When monoclinic Zn4Pd2Hf3 (space group C2/m) is calculated with DFT-r2SCAN, the V_zz at the Pd nucleus is 11.5 ×10²¹ V/m², the η_Q(Pd) is 0.02, the absolute value of eQV_zz/h at the palladium nucleus is 183 MHz and the highest nuclear quadrupole resonance frequency of palladium is 54.9 MHz.
When TbIrSi (space group Pnma) is calculated with DFT-r2SCAN, the formation enthalpy is -1.14 eV per atom.
When tetragonal Au2Nb (space group I4/mmm) is calculated with DFT-r2SCAN, the incompressibility is 171 GPa.
When orthorhombic PtCaO3 (space group Pnma) is calculated with DFT-r2SCAN, the computed smallest direct gap including spin–orbit coupling (SOC) is 0.96 eV.
We ran DFT-r2SCAN on orthorhombic BiAgOF2 (space group Cmcm) and found that its V_zz at the O nucleus is -3.64 ×10²¹ V/m², its η_Q(O) is 0.43, its absolute value of eQV_zz/h at the oxygen nucleus is 2.26 MHz, its highest nuclear quadrupole resonance frequency of oxygen is 0.654 MHz, its V_zz at the F nucleus is 3.43 ×10²¹ V/m² and its η_Q(F) is 0.22.
We ran r2SCAN+rVV10 on monoclinic AlCeTlS4 (space group P2_1/m) and found that its average Bader volume per Tl atom is 30.3 Å³, its average Bader volume per Ce atom is 18.6 Å³, its average Bader volume per Al atom is 4.8 Å³ and its average Bader volume per S atom is 29.6 Å³.
We ran DFT-r2SCAN on orthorhombic Pd5ZrSc2 (space group Pbam) and found that its spectral width of the hyperbolic regime is 0.00 eV and its ⟨ε_2^inter⟩ (800–2500 nm) is 37.
We ran DFT-r2SCAN on tetragonal WY2C2 (space group P4_2/mnm) and found that its Im ε_inter at ħω = 3 eV is 11 and its Im ε_inter at ħω = 5 eV is 8.1.